We ran mBEEF on CaSnBi$_2$O$_8$ in Immm (remark: doubtful: it includes the strain energy of another functional's geometry) and found that its E$_{form}$ is -1.51 eV/atom. When BiIn2ScTe6 in Cm is calculated with r2SCAN+D3(BJ), the E$_{form}$ is -0.58 eV/atom. When SrCd$_2$YTe$_4$ in P2/m is calculated with BEEF-vdW, the E$_{form}$ is -0.90 eV/atom. When Fe$_3$Co$_3$Pt$_4$ in P3m1 is calculated with MACE-MPA-0 (machine-learned potential), the E$_{form}$ is 0.00 eV/atom. We ran PBEsol on Ge$_2$Si$_{11}$C in Imm2 and found that its E$_{form}$ is 0.14 eV/atom. We ran PET-OMat-S (machine-learned potential) on CoTi$_2$Te$_4$ in C2/m and found that its E$_{form}$ is -0.54 eV/atom. We ran LDA on Sn2Pb2HgSe5 in Cm (remark: doubtful: it includes the strain energy of another functional's geometry) and found that its E$_{form}$ is -0.46 eV/atom. When LaIr$_2$Al$_2$ in I4/mmm is calculated with SevenNet-l3i5 (machine-learned potential), the E$_{form}$ is -0.84 eV/atom. We ran r²SCAN on Na2MgZrSeS3 in P1 and found that its E$_{form}$ is -1.66 eV/atom. We ran HSE06 on Ba$_2$CaRuSe$_6$ in I4/m (remark: doubtful: it includes the strain energy of another functional's geometry) and found that its E$_{form}$ is -1.30 eV/atom. We ran PBEsol on Hf$_2$FeIr in P4/mmm and found that its E$_{form}$ is -0.65 eV/atom. We ran r²SCAN on Ni$_2$Ti$_3$Cu$_3$Al$_2$ in Pm and found that its E$_{form}$ is -0.22 eV/atom. We ran r²SCAN on La$_2$Pt in R$\bar{3}$m (remark: doubtful: it relaxed to a cell whose proportions differ from the given one's by over 8%) and found that its E$_{form}$ is -0.87 eV/atom. We ran HSE06 on MnZnF$_4$ in P$\bar{1}$ (remark: not the ground state) and found that its E$_{form}$ is -2.70 eV/atom. We ran r²SCAN on AuInO2 in P63/mmc and found that its E$_{form}$ is -1.20 eV/atom. When NbMo$_2$Te$_6$ in C2/m is calculated with r2SCAN+rVV10 (remark: doubtful: it includes the strain energy of another functional's geometry), the E$_{form}$ is -0.28 eV/atom.